We ran DFT (r2SCAN) on As substituting for N (site 8 of 8) in InGaN2 (Cm) (1 in 16) and found that its lattice parameter a is 22.93 angstrom, its unit cell dimension b is 3.407 angstrom, its c-axis length is 5.928 angstrom, its average distance from the impurity site to the 4 nearest atoms is 2.333 angstrom and its relative change in mean atomic volume is 4.579 %.